Calculated properties

Task: estimate the PBE+U result for Li2Cr3TeO8 (P63mc).
Answer: energy of formation -2.18 eV/atom